Computed values

crystal, symmetry, method, remark, Co5Te6–Mn5Te6 mixing energy (R-3 endmembers as reference) [meV/atom]
MnCo4Te6, "R-3, no. 148", hybrid DFT (HSE06), not the ground state; doubtful: the reference from which the result counts may be unsound, -187.3